tetragonal Ca$_2$IrPd$_3$Sb$_4$ (P$\bar{4}$m2) | r2SCAN meta-GGA | volume-normalised absorption cross-section of a small spherical particle in water over 400–700 nm: 26 μm²/μm³ | volume-normalised absorption cross-section of a small spherical particle in water over 700–1350 nm: 5.9 μm²/μm³